Simulation summary

1. PtAuCuIn (F222, orthorhombic): GAM DOS near EF (about ±0.4 eV) 0.357 states/eV per atom
2. Si₅C (P-6m2, hexagonal), -3% uniaxial strain along [1-100], other dimensions held: MVS DOS near EF (about ±0.4 eV) 0.101 states/eV per atom
3. TaNb₂Au₆Ga₃ (Cmmm, orthorhombic): r²SCAN DOS near EF (about ±0.4 eV) 0.475 states/eV per atom
4. MnRe₂FeB₄ (Pm, monoclinic): HSE06 DOS near EF (about ±0.4 eV) 0.293 states/eV per atom, spin polarization P close to the Fermi level -10.71 %, largest single-site spin moment (m_max) 3.462 Bohr magnetons
5. MnFe₂Co₃Si₆ (C2/m, monoclinic): PBEsol DOS near EF (about ±0.4 eV) 0.561 states/eV per atom, spin polarization P close to the Fermi level 18.51 %, G_Hill 79.02 GPa, isotropic Young's modulus in the Voigt–Reuss–Hill (VRH) scheme 213.9 GPa, highest Γ-point phonon frequency of the simulation cell 403.1 1/cm, largest single-site spin moment (m_max) 0.385 Bohr magnetons
6. ZrAgGa (P6₃/mmc, hexagonal): PBEsol DOS near EF (about ±0.4 eV) 0.669 states/eV per atom, highest Γ-point phonon frequency of the simulation cell 227.8 1/cm
7. Nb₃Mo (C2/m, monoclinic): HSE06 DOS near EF (about ±0.4 eV) 0.764 states/eV per atom
8. SrPdGe₃ (Fmm2, orthorhombic): AM05 DOS near EF (about ±0.4 eV) 0.327 states/eV per atom
9. 1T-niobium diselenide: BEEF-vdW DOS near EF (about ±0.4 eV) 0.569 states/eV per atom
10. TiAl₂ (P6₃/mmc, hexagonal), on the lattice of ScAl2: r²SCAN (remark: doubtful: the average over energy may be far from the value at the Fermi level itself, and can even change the other way) DOS near EF (about ±0.4 eV) 0.509 states/eV per atom
11. ThCr2Si2-type GdIr₂Si₂, +1% biaxial strain in the (001) plane: r²SCAN DOS near EF (about ±0.4 eV) 0.302 states/eV per atom, highest Γ-point phonon frequency of the simulation cell 475.2 1/cm, largest single-site spin moment (m_max) 7.156 Bohr magnetons, energy relative to the unstrained structure 4.143 meV/atom, average in-plane stress (tensile positive) 3.932 GPa
12. Cu₃AsS₄ (P-43m, cubic): LDA DOS near EF (about ±0.4 eV) 0.364 states/eV per atom